Computed values

Si₆Ge₅C (space group P1) was studied in GFN1-xTB (tight binding) (remark: doubtful: the cell and its end members may not have kept one structure), where its enthalpy of mixing ΔH_mix from the Cmc21 end members SiGe and SiC equals -17.14 meV per atom.